Computed values

[DFT (r2SCAN)] Mg5InY8Ga2 (space group P4/mmm, no. 123), intermediate defect pair: d_min(In–In) = 5.279 Å